{"formula": "La4Na2OS11Ta2", "sg": "P1, No. 1", "case": "P = 6 GPa", "xc": "DFT (PBEsol)", "lowest zone-center optical phonon frequency (negative if imaginary) [cm-1]": 46.51}
{"formula": "AsBaRb", "sg": "P4/nmm, No. 129", "xc": "DFT (PBEsol)", "lowest zone-center optical phonon frequency (negative if imaginary) [cm-1]": 40.93}
{"formula": "AgCu2Sn", "sg": "P4mm, No. 99", "xc": "HSE06 hybrid DFT", "lowest zone-center optical phonon frequency (negative if imaginary) [cm-1]": 64.45}
{"formula": "CrB-type BW", "case": "under uniaxial strain of +1% in the [001] direction, other dimensions fixed", "xc": "HSE06 hybrid DFT", "lowest zone-center optical phonon frequency (negative if imaginary) [cm-1]": 160.7}
{"formula": "Pb3S2Te", "sg": "P-3m1", "xc": "PET-OMAD-S (machine-learned potential)", "lowest zone-center optical phonon frequency (negative if imaginary) [cm-1]": 39.82}
{"formula": "CuInSn2", "sg": "P4/mmm, No. 123", "case": "same cell size and shape as Ag2CuIn", "xc": "r2SCAN meta-GGA", "lowest zone-center optical phonon frequency (negative if imaginary) [cm-1]": -38.07}
{"formula": "AgCa2CuP2", "sg": "P-6m2, No. 187", "xc": "DFT-LDA", "lowest zone-center optical phonon frequency (negative if imaginary) [cm-1]": 38.26}
{"formula": "CSi6Sn3", "sg": "Imm2, No. 44", "case": "(001) in-plane biaxial strain of +3%", "xc": "DFT (PBEsol)", "lowest zone-center optical phonon frequency (negative if imaginary) [cm-1]": -97.09}
{"formula": "Al5CuNi4", "sg": "P4/mmm, No. 123", "xc": "PET-OMat-S (machine-learned potential)", "lowest zone-center optical phonon frequency (negative if imaginary) [cm-1]": 92.11}
{"formula": "MgO6Zn5", "sg": "C222, No. 21", "xc": "r2SCAN meta-GGA", "lowest zone-center optical phonon frequency (negative if imaginary) [cm-1]": 118.4, "κ_l,avg (300 K) [W/(m K)]": 30.49, "lattice thermal conductivity (κ_xx + κ_yy + κ_zz)/3 at 300 K with one isotope per element [W/(m K)]": 32.86}
{"formula": "Hf5S2Se6Te2", "sg": "P3m1", "xc": "r2SCAN+rVV10", "lowest zone-center optical phonon frequency (negative if imaginary) [cm-1]": 11.94}
{"formula": "YZn2Zr", "sg": "P4/mmm, No. 123", "xc": "SevenNet-0 (machine-learned potential)", "lowest zone-center optical phonon frequency (negative if imaginary) [cm-1]": 90.17}